diamond cubic Si in Fd-3m, Ge on Si's site next to interstitial Cr, charge +1, spin 5/2, about C2v symmetry, nucleus: Si with 4 Si at 2.33 to 2.35 Å, 4.8 Å from the atom with the most spin, mean of 2 alike by DFT-HSE06 (remark: the isotropic part lacks core polarization) => isotropic hyperfine interaction with the ²⁹Si nucleus -3.24 MHz, anisotropic ²⁹Si hyperfine constant b (A∥ = a + 2b) -0.18 MHz
4H-silicon carbide, F-N pair (F_{C}–N_{i}), 4H polytype, charge +1, spin 1/2, on the hexagonal site of C, about Cs symmetry, nucleus: Si with 1 N at 1.78 Å and 3 C at 1.86 to 1.87 Å, 1.78 Å from the atom with the most spin by PBEsol on HSE06 geometries (remark: a lower, rearranged state exists; the isotropic part lacks core polarization) => isotropic hyperfine interaction with the ²⁹Si nucleus 11.0 MHz, anisotropic ²⁹Si hyperfine constant b (A∥ = a + 2b) 0.45 MHz